We ran optB88-vdW on rev-vdW-DF2 geometries on an ordered monolayer of the carboxylic acid C7H6O2 (R-COOH → RCOO* + ½ H2, R = phenyl) on bare Ru(0001) substrate (3.17 molecules per nm², 1 per cell) (remark: this kind of calculation missed its lab check; such changes were mostly too negative; noisy by about 0.05 eV) and found that its work function change upon coating is -1.59 eV.
We ran harmonic transition-state theory on RPBE//rev-vdW-DF2 on the reaction AlH3(N(CH3)3)* → AlH3* + N(CH3)3* on Al-terminated θ-CuAl2(001) precovered with 8.2 Cl per nm² (1.46 nm² cell) (remark: the surface itself rearranges; no saddle, and the path may rise further; may be too fast, as any rise to the separated fragments isn't counted) and found that its log10 of the forward rate coefficient in s⁻¹ at 200 °C is 6.3, its log10 of the forward rate coefficient in s⁻¹ at 300 °C is 7.7 and its log10 of the forward rate coefficient in s⁻¹ at 400 °C is 8.7.
When Ca-alloyed SrZrO3 perovskite with 4 Ca on the Sr sublattice per 8 formula units (one quasi-random cell, stress-free, space group Pm) is calculated with r²SCAN+rVV10 (remark: not checked against measurements), the Δr_max(O) from the ideal site is 0.65 angstrom.
We ran ωB97M-V/SMD//B3LYP-D4 on the second intermediate in the aqueous cleavage of the Ta-O bond of TaO(OH)2-OTaO(OH)2 (a cluster model of Ta2O5) by NH2OH (by its O) (3 further explicit waters, etchant at 1 mol/L, a path on which the metal first binds the new group; at this point: with the bond whole and a new group other than water on the metal) and found that its WBI of the Ta–O bond to the leaving group is 0.43, its intrinsic atomic orbital partial charge on the central tantalum atom is 1.89 e and its IAO charge q(O) of the leaving atom is -0.81 e.